First-principles data

bare ruthenium(0001), reaction MoO2Cl2 → MoO2Cl* + Cl*, simulation cell cross-section 1.01 nm² by RPBE//r2SCAN+rVV10 (remark: not checked against measurements) -> reaction energy to the adsorbed products relative to the separated reactants (annealed surface) -1.99 eV
ZrSiO4 in I41/amd, vacancy of O next to a vacancy of O, in its lowest form at each charge by DFT-HSE06 (remark: not checked against measurements) -> ΔE_f (q = +4, E_F = E_VBM) at a hydrostatic volume change ΔV/V_0 = -1.5% 111 meV, ΔE_f (q = +4, E_F = E_VBM) at a hydrostatic volume change ΔV/V_0 = +1.5% -126 meV, change in defect formation energy at -2% biaxial strain in the (001) plane for charge state +4, with the Fermi level at the VBM 170 meV, change in defect formation energy at +2% biaxial strain in the (001) plane for charge state +4, with the Fermi level at the VBM -218 meV, change in defect formation energy at -1% strain under uniaxial stress along [100] for charge state +4, most favorable orientation, Fermi level at the VBM 38 meV, change in defect formation energy at +1% strain under uniaxial stress along [100] for charge state +4, most favorable orientation, Fermi level at the VBM -54 meV
hydroxylated wurtzite ZnO(0001), with 5.6 bridging OH per nm², surface Zn atom (bonded to 3 O, and to F of the adsorbate; 1.5 Å below the adsorbate-free surface's top heavy atom) beside the adsorbed product of the step O-H* + WF6 → O-WF5* + HF, coverage 0.92 per nm² by PBEsol ΔSCF on r2SCAN+rVV10 geometries (remark: its lab check passed, but had no case like this; the slab has an unscreened polarization field; the slab's own field lowers the top's lines by roughly 0.2 eV against the substrate's; its calibration, in a metal, may not carry over; the product may have lower forms) -> Zn 2p3/2 core-electron binding energy (CEBE) from the adsorbate-free substrate's vacuum level on a scale anchored to one measured line 1024.18 eV
gas-phase reaction AlEt3 + H2O → AlEt2(OH) + C2H6 by CCSD(T)//PBE0-D3(BJ) (remark: not checked against measurements) -> ΔH(298 K) of reaction -154.2 kJ/mol
carbon segregated at the Rh(111)∥N-terminated wz-AlN(000-1) coincidence interface, most energetically favourable site, 1 impurity atom per 0.75 nm², cell matching 4:3, misorientation 30°, strain on AlN -0.1%/-0.1% by DFT-r2SCAN (remark: an idealized interface, with no sites tried inside the AlN) -> nearest N neighbour distance from the C solute 1.36 Å, Bader charge of solute C 0.12 e, site volume of the C solute from Voronoi tessellation 8.5 Å^3
a-InGaZnO (In:Ga:Zn = 4:1:1), O atom (bonded to 4 In; 3.20 Å from the defect) at an O vacancy holding two H (charge +2; as one H on metal and a hydroxyl; the missing O was bonded to 3 In and 1 Zn; nearest metals Zn at 1.9 Å, In at 2.1 Å, In at 2.2 Å, In at 2.4 Å and In at 3.6 Å) by DFT-r2SCAN (remark: not checked against measurements; a learned potential made the glass; without the cell's charged background, about 0.2 eV higher per unit of positive charge; with the core hole its sign may differ) -> initial-state chemical shift of the O 1s binding energy from its mean in the defect-free film 0.20 eV, initial-state ΔBE(O 1s) vs. the same atom without the defect 0.13 eV
otherwise H-covered Si(001)-2×1, with one As atom just under the site, reaction Ge2H6(g) → GeH3* + GeH3* (dissociative adsorption) at the two atoms of one dimer (bare Si and bare Si), 2.36 nm² cell by rev-vdW-DF2//r2SCAN+rVV10 (remark: r2SCAN+rVV10 missed its lab check on barriers) -> activation energy from the adsorbed state 0.68 eV, ΔE‡ measured from the infinitely separated reactants 0.26 eV, reverse barrier 1.95 eV, maximum uphill energy along the reaction pathway, from any state to any later one 0.68 eV
Si(100)(2×1) with 0.5 ML NH2 and 0.5 ML H paired on each dimer, with NH2 confined to one side of the row, Cl atom (bonded to Si of the surface) of reacted ClF3 (split into Cl (on Si) and 3 × F (on Si)), adsorbate coverage of 0.85 per nm² by r2SCAN on r2SCAN+rVV10 geometries (remark: other products may be lower) -> Bader atomic charge q(Cl) in the electronic ground state -0.76 e, final-state partial charge on Cl from Bader analysis, including the charge of the core hole 0.01 e, increase in the adsorbate's Bader electron population with the core hole (an overestimate of the charge transfer) 0.22
Li atom dissolved interstitially in amorphous Ta3N5, E_F at midgap by r2SCAN+rVV10 on r2SCAN geometries (remark: not checked against measurements; a learned potential made the glass) -> thermodynamically stable charge state 1 e
gas-phase reaction SiMe3(NC4H8) + H2O → SiMe2(NC4H8)(OH) + CH4, NC4H8: pyrrolidino by PBE0-D3(BJ) -> ΔH(298 K) of reaction -103.8 kJ/mol, ΔS_rxn at 298 K and 1 bar -8 J/(mol K)
gas-phase reaction SiF(CH3)3 → SiF(CH2)(CH3)2 + H by r2SCAN+rVV10//PBE0-D3(BJ) (remark: not checked against measurements) -> enthalpy change for the reaction at 298 K 406.8 kJ/mol
NiGa in Pm-3m, antiphase boundary on (110), with a shift of 1/2[1-11], after sliding sideways from the ideal structure by RPBE on r2SCAN geometries (remark: the same calculation in r2SCAN missed its lab check) -> fault energy per unit area 124 mJ/m²